Computed values

wurtzite ZnO in P63mc, Si(Zn)-V(Zn) complex, charge +2, spin 1, about Cs symmetry, nucleus: Zn with 4 O at 1.93 to 2.01 Å, 2.01 Å from the atom with the most spin, mean of 2 alike by r2SCAN on HSE06 geometries -> zinc-67 nuclear quadrupole coupling constant (NQCC) 11.2 MHz, Voronoi atomic spin population ρ 0.016 electrons